First-principles data

crystal & space group & functional & result \\
\hline
C14H24Cl12MnN8Nb6 & Fm-3m & r2SCAN+rVV10 & Mn magnetic moment 4.23 μB \\
FeV5(PO4)6 & P1 & r2SCAN+U & Fe magnetic moment 3.97 μB \\
Mn2RuRh & P4/mmm & r²SCAN & Mn magnetic moment 3.58 μB; Ru magnetic moment -0.41 μB; Rh magnetic moment 0.48 μB \\
NiPd12Au6 & R-3 & r²SCAN & Ni magnetic moment 1.36 μB \\